r2SCAN predicts that V4BP3 (P63/mmc) has a magnetic moment of 0.00 μB/atom.

r2SCAN+rVV10 predicts that CsYO2 (R-3m) has a shear modulus of 49 GPa and a Young's modulus of 125 GPa.

Meep, on r2SCAN+U with the gap of HSE06 gives Y5Mo2O12 (C2) a wire-grid extinction ratio at 248 nm of 9.1 dB and a wire-grid transmittance at 248 nm of 68 %.

G0W0@r2SCAN predicts that MgAlBiTe (R3m) has a complexity factor of the holes by G0W0 of 2.9, a hole mass by G0W0, in the lightest direction of 0.09 mₑ, a hole mass by G0W0, in the heaviest direction of 3.72 mₑ, an assured complexity factor of the holes by G0W0 of 2.9 and an assured density-of-states mass of the holes by G0W0 of 0.27 mₑ.